DFT results

At the r²SCAN+rVV10 level, initially bare AlN(10-10), after replacing 6.5 N per nm² by 3 F each (0.93 nm² cell) (remark: a rebuilt layer, which a real surface needn't reach) shows a VBM of the upper half of the slab vs. vacuum of -7.00 eV and a LUMO energy of the top half of the slab with respect to the vacuum level of -2.94 eV.
At the HSE06//r²SCAN+rVV10 level, initially bare amorphous InGaZnO4, after adsorbing 1.7 HCl per nm² (1.16 nm² cell) (remark: a rebuilt layer, which a real surface needn't reach; one patch of a glass that a learned potential made) shows a VBM of the upper half of the slab vs. vacuum of -8.09 eV and a LUMO energy of the top half of the slab with respect to the vacuum level of -5.19 eV.
According to HSE06//r²SCAN+rVV10, the clean surface of amorphous HfO<sub>2</sub> (surface unit cell of 1.20 nm²) (remark: one patch of a glass that a learned potential made) has a VBM of the upper half of the slab vs. vacuum of -7.76 eV and a LUMO energy of the top half of the slab with respect to the vacuum level of -2.43 eV.
According to r²SCAN+rVV10, OH-covered m-ZrO<sub>2</sub>(-111) with 4.5 nm⁻² bridge-bonded OH, after one-for-one F-for-OH exchange of 1.5 OH nm⁻² (surface unit cell of 1.33 nm²) has a VBM of the upper half of the slab vs. vacuum of -6.67 eV and a LUMO energy of the top half of the slab with respect to the vacuum level of -2.27 eV.
According to HSE06//r²SCAN+rVV10, initially bare bixbyite Y2O3(111), after replacing 4.6 O per nm² by 2 Cl each (1.94 nm² cell) (remark: a rebuilt layer, which a real surface needn't reach) has a VBM of the upper half of the slab vs. vacuum of -8.29 eV and a LUMO energy of the top half of the slab with respect to the vacuum level of -2.77 eV.
At the r²SCAN+rVV10 level, HBr/β-Ga<sub>2</sub>O<sub>3</sub>(010) (reconstructed, initially bare, HBr coverage 2.9 nm⁻²) (surface unit cell of 1.37 nm²) shows a VBM of the upper half of the slab vs. vacuum of -7.39 eV and a LUMO energy of the top half of the slab with respect to the vacuum level of -4.18 eV.
According to HSE06//r²SCAN+rVV10, a rearranged form of α-cristobalite SiO2(101) with NH2, after replacing 2.5 NH2 per nm² by Cl (surface unit cell of 1.63 nm²) (remark: the surface is metastable, as it has a lower form) has a VBM of the upper half of the slab vs. vacuum of -7.34 eV and a LUMO energy of the top half of the slab with respect to the vacuum level of -1.02 eV.
At the r²SCAN+rVV10 level, the GaN (0001) face bearing H<sub>2</sub>O on one in four first-layer Ga atoms and OH on all the others, once it has adsorbed 3.8 HF/nm² (surface unit cell of 1.05 nm²) (remark: a rebuilt layer, which a real surface needn't reach; the polar slab has an unscreened field; the starting surface has a lower form) shows a VBM of the upper half of the slab vs. vacuum of -6.91 eV and a LUMO energy of the top half of the slab with respect to the vacuum level of -3.70 eV.
According to r²SCAN+rVV10, β-Si3N4(0001) with 6.0 OH and 6.0 NH per nm², after replacing 0.7 OH per nm² by Cl (1.50 nm² cell) (remark: the starting surface has a lower form) has a VBM of the upper half of the slab vs. vacuum of -6.74 eV and a LUMO energy of the top half of the slab with respect to the vacuum level of -1.39 eV.
According to r²SCAN+rVV10, initially pristine α-MoO<sub>3</sub>(010) with HF adsorbed at 3.1 nm⁻² (surface unit cell of 1.29 nm²) (remark: the slab may be too thin) has a VBM of the upper half of the slab vs. vacuum of -8.94 eV and a LUMO energy of the top half of the slab with respect to the vacuum level of -6.61 eV.
According to HSE06//r²SCAN+rVV10, the previously adsorbate-free (110) face of rutile-structure TiO<sub>2</sub> in which 2 fluorine atoms take the place of each of 7.8 oxygen atoms per nm² (surface unit cell of 1.15 nm²) (remark: a rebuilt layer, which a real surface needn't reach; sensitive to the slab's thickness) has a VBM of the upper half of the slab vs. vacuum of -9.92 eV and a LUMO energy of the top half of the slab with respect to the vacuum level of -6.14 eV.
At the r²SCAN+rVV10 level, initially bare InP(110), after adsorbing 4.1 H per nm² (1.47 nm² cell) (remark: this method missed its lab check on level shifts) shows a VBM of the upper half of the slab vs. vacuum of -5.30 eV and a LUMO energy of the top half of the slab with respect to the vacuum level of -3.72 eV.